{"compound": "bond-switch-generated a-SiO2 of normal density", "system": "one He atom, at the bottleneck of one simulation cell, within a ring of 9 Si and 9 O, centered 2.1 Å from the nearest atom of the unperturbed glass, shortest contact He···O 2.32 Å", "method": "transition-state theory on r2SCAN+rVV10", "remark": "this method missed its lab check on average over such films; the glass is a bond-switching model; uncertain by an order of magnitude or more; this model of silica is too open, and so too permeable", "log₁₀[P/(mol m⁻¹ s⁻¹ Pa⁻¹)] (that cell, dilute gas, 25 °C)": -17.8, "log₁₀[P/(mol m⁻¹ s⁻¹ Pa⁻¹)] (that cell, dilute gas, 200 °C)": -16.0, "log₁₀[P/(mol m⁻¹ s⁻¹ Pa⁻¹)] (that cell, dilute gas, 400 °C)": -15.1, "log₁₀[P/(mol m⁻¹ s⁻¹ Pa⁻¹)] (that cell, dilute gas, 900 °C)": -14.1}
{"compound": "amorphous InGaZnO4 (a-InGaZnO4)", "system": "O atom (bonded to 2 In and 1 Ga; 3.32 Å from the defect) at an O vacancy (charge 0; the missing O was bonded to 1 In, 2 Ga and 1 Zn; nearest metals Ga at 1.5 Å, Ga at 1.7 Å, Zn at 2.2 Å, In at 2.4 Å and Ga at 3.5 Å)", "method": "r2SCAN", "remark": "such values missed their lab check; a learned potential made the glass; the sign means little, as η is near 1", "C_Q(¹⁷O) [MHz]": 4.14, "quadrupolar asymmetry": 1}